First-principles data

Calculations on the neutral Al vacancy (site 1 of 2) in Al4GeSiO10 (space group Amm2) (calculated in a cell of 48 atoms) with r²SCAN yield a maximum site-projected spin moment of 0.685 μB.
Calculations on Sr3V2O5H2 (space group Immm) with HSE06 (remark: not the ground state) yield a maximum site-projected spin moment of 1.486 μB.
Calculations on Cs2Mn3Se4 (space group Ibam) with LDA (remark: not the ground state) yield a maximum site-projected spin moment of 4.744 μB.
Calculations on MnAgIn2Te4 (space group I-42m) with HSE06 yield a maximum site-projected spin moment of 4.412 μB.
Calculations on S substituting for Cl (site 2 of 2) in RbCl (space group R3m) (1 in 14) with ωB97X (remark: doubtful: differences from other cells or methods may come from unequal k-meshes, smearings or other settings) yield a maximum site-projected spin moment of 0.533 μB.
With HISS, we obtain for Mn2GeBr6 (space group C2/m) a maximum site-projected spin moment of 4.692 μB.
With HISS, we obtain for a (11-20)-oriented La2FePdO6 surface (space group R-3) (5.6 Å thin film) (remark: not the ground state) a maximum site-projected spin moment of 3.314 μB.
With revTPSS, we obtain for the (111) surface of Rb2ReBr6 (space group Fm-3m) (12.1 Å film) (remark: not the ground state) a maximum site-projected spin moment of 2.350 μB.